Computed values

Within PBEsol with a finer k-mesh on r²SCAN+rVV10 geometries, a shorted metal-insulator-metal capacitor with HfN(110) electrodes and a wurtzite AlN(0001) dielectric (thickness 8 cation planes, B1-HfN strained in plane to the ferroelectric, atomically sharp interfaces, monodomain) (remark: the same calculation in r2SCAN+rVV10 missed its lab check; includes any change in the interface's bonding) is found to have a Φn(P away from electrode) − Φn(P toward electrode) of 1.06 eV.

Within RPBE on r²SCAN+rVV10 geometries, a short-circuited metal-insulator-metal stack (metal: Nb(111), insulator: wurtzite AlN(0001)) (tFE = 8 cation layers, Nb (bcc) strained to the FE, abrupt interfaces, single domain) (remark: the same calculation in r2SCAN+rVV10 missed its lab check; an electrode reconstructed; includes any change in the interface's bonding) is found to have a Φn(P away from electrode) − Φn(P toward electrode) of -0.20 eV.